Task: estimate the r2SCAN result for TaW<sub>3</sub>C<sub>4</sub> (space group P6<sub>3</sub>/mmc, hexagonal).
Answer: volume 10.7 Å^3/atom

Task: estimate the r2SCAN+rVV10 result for InSbO4 (space group P21/c).
Answer: volume 12.1 Å^3/atom

Q: What does r2SCAN+rVV10 give for Al<sub>2</sub>SbAs (space group Pmn2<sub>1</sub>, orthorhombic)?
A: The volume is 25.8 Å^3/atom.

Q: What does r2SCAN give for Ni<sub>3</sub>Ga<sub>2</sub>Si (space group P-3m1, trigonal)?
A: The volume is 11.5 Å^3/atom.

Q: What does r2SCAN0 give for SrPd7ClF15 (space group R3)?
A: The volume is 13.4 Å^3/atom.

Q: What does r2SCAN+U+rVV10 give for Na2Co5O10 (space group P21/m)?
A: The volume is 11.0 Å^3/atom.

Task: estimate the vdW-DF3-opt2 result for Tl<sub>5</sub>GeS<sub>4</sub> (space group C2/m, monoclinic).
Answer: volume 30.0 Å^3/atom

Task: estimate the r2SCAN result for Ca<sub>5</sub>MgWO<sub>6</sub>F<sub>6</sub> (space group P1, triclinic).
Answer: volume 13.2 Å^3/atom

Task: estimate the r2SCAN+rVV10 result for Li<sub>2</sub>SrAl<sub>2</sub>O<sub>2</sub>N<sub>2</sub> (space group P4<sub>2</sub>/m, tetragonal).
Answer: volume 11.0 Å^3/atom

Q: What does r2SCANh give for Zn<sub>5</sub>Ti<sub>4</sub>Ta<sub>2</sub>O<sub>18</sub> (space group R-3, rhombohedral)?
A: The volume is 10.6 Å^3/atom.

Task: estimate the r2SCAN+rVV10 result for Be<sub>4</sub>TeSe<sub>3</sub> (space group Pmm2, orthorhombic).
Answer: volume 18.3 Å^3/atom

Task: estimate the r2SCAN+D4 result for BiSb<sub>4</sub>Te<sub>2</sub> (space group P-3m1, trigonal).
Answer: volume 32.7 Å^3/atom